Computed values

[r2SCAN] ordered In0.2Al0.8Sb in R3m: E_form = -0.24 eV/atom